Computed values

When PtEu2N2 in I4/mmm, No. 139 is calculated with DFT (r2SCAN), the formation energy per atom is -1.08 eV per atom.
We ran r2SCAN0 on silica (SiO2) in Ama2, No. 40 and found that its formation energy per atom is -3.10 eV per atom. When SiO2 (cristobalite) is measured, the formation enthalpy is -909.5 kJ/mol (298 K, marked uncertain).